Computed values

Formula; Space group; Method; Remark; Magnetic moment [μB/atom]
Ca2FeNbO6; P4/mmm; r2SCAN meta-GGA; -; 0.47
cubic MnCl2; Fm-3m; rev-vdW-DF2; not the ground state; 1.67